DFT results

Ga3 Rh1 Si2 Y3 (space group P-62m) / PET-OMat-S (machine-learned potential) / stiffness matrix element C44: 77.40 GPa / Poisson's ratio from the Hill-averaged bulk and shear moduli: 0.233 / polycrystalline longitudinal elastic wave velocity v_l: 5.298 km s⁻¹ / speed of sound (shear waves, polycrystal): 3.127 km s⁻¹ / Θ_D (elastic): 383.9 K